Simulation summary

Ba₃ZrTi₂O₉ [P-3m1, No. 164], +1.5% shear, axes [0001] and [1-100] by GGA-PBEsol → strain energy 1.008 meV per atom, shear stress σs 1.636 GPa